First-principles data

Crystal	Symmetry	Case	Functional	Remark	Density of states N(E) averaged over approximately EF ± 0.4 eV [states/eV per atom]
YCuZn	P31m	Cd at the Zn position (Cd_Zn), 1 in 9	r²SCAN	-	0.658
Si5C	P2/m	Ga substituting for Si (site 3 of 5), 1 in 20	GFN1-xTB (tight binding)	doubtful: it relaxed to a cell whose proportions differ from the given one's by over 8%	0.251
Nb₃Ni	Pm3̄n	-	PBEsol	-	1.135
Ag₉Zn₂Al	P4/mmm	neutral Ag-site vacancy (V_Ag) (site 3 of 4), 24-atom cell	HSE06	-	0.250